[r2SCAN meta-GGA] GaN (gallium nitride) (space group P6₃mc), ordered alloy with In on 1 of 6 Ga sites, wurtzite, charge-neutral Ga₅InN₆ supercell, space group P31m, (101̄0)[1̄21̄0] shear, other stress components relaxed: relative change in shear-plane spacing at 1.4% shear strain = 0.0 %, relative change in shear-plane spacing at 3.5% shear strain = 0.1 %, relative change in shear-plane spacing at 7% shear strain = 0.4 %, relative change in shear-plane spacing at 10.5% shear strain = 0.8 %, relative change in shear-plane spacing at 14% shear strain = 1.3 %, relative change in shear-plane spacing at 17.5% shear strain = 1.9 %